Cs4MgAsP in R3m; r2SCAN meta-GGA; V/N 47.8 A^3/atom
Ba2Mg2PbGe in Imma; r2SCAN meta-GGA; V/N 31.6 A^3/atom
VMo3B4 in Pm; r2SCAN meta-GGA; V/N 10.0 A^3/atom
Zr4N4At3I in Fmm2; rev-vdW-DF2; V/N 25.1 A^3/atom
V3NiPt in Cmcm; r2SCAN meta-GGA; V/N 13.0 A^3/atom
KClF6 in R-3; r2SCAN meta-GGA; V/N 13.8 A^3/atom
Ta3Pd in Cmmm; PET-OMat-S (machine-learned potential); V/N 17.4 A^3/atom
Bi2Te2O in C2/m; r²SCAN+D3(BJ); V/N 27.7 A^3/atom
In4AlAs4Sb in Cm; PET-MAD-S 1.6+D3(BJ) (machine-learned potential); V/N 28.2 A^3/atom
Ta3Cu2Al3 in P3m1; EAM (force field); V/N 17.6 A^3/atom
MgZn4SeS4 in Cm; GGA-PBEsol; V/N 20.5 A^3/atom
LaY3Au4Ge4 in C2/m; r2SCAN meta-GGA; V/N 22.0 A^3/atom
HfZr2CN2 in I4/mmm; PET-OMat-S (machine-learned potential); V/N 12.3 A^3/atom
ScZrGe in P4/nmm; r2SCAN meta-GGA; V/N 20.9 A^3/atom
Ta4Ru3RhGa2Al2 in Imm2; GGA-PBEsol (remark: doubtful: it relaxed to a cell whose proportions differ from the given one's by over 8%); V/N 14.9 A^3/atom
Na3LiC2O6 in P-6m2; r2SCAN meta-GGA; V/N 11.9 A^3/atom